Simulation summary

Lu12Y11AgO24(O2)12(110) (No. 8) was studied in DFT (r2SCAN), where its surface energy per unit area equals 1.09 J m-2.
Ti3GaC(010) (No. 63) was studied in DFT (PBEsol), where its electron work function equals 4.14 eV.
Within hybrid DFT (HSE06), Na2YSn(PO4)3 (Cc) is found to have a formation energy of -2.48 eV/atom.
LiBiBr4 (No. 13) was studied in r2SCAN+rVV10, where its density equals 5.04 g cm⁻³, its energy above the convex hull of competing phases equals 20 meV/atom and its cohesive energy E_c equals 2.78 eV/atom.
Within r2SCAN+rVV10, Sc2OsRh(211) (No. 225) is found to have a surface energy per unit area of 2.59 J m-2.
Sr23YbZr4O32 (No. 65) was studied in DFT (r2SCAN), where its formation energy equals -3.16 eV/atom.
Within hybrid DFT (HSE06), Ba8RuNb7O28 (No. 1) is found to have a calculated minimum direct band gap of 2.57 eV.
Cs2SiS3 (C2/m) was studied in hybrid DFT (HSE06), where its calculated minimum direct band gap equals 4.08 eV and its bandgap calculated with spin–orbit coupling (SOC) equals 4.05 eV.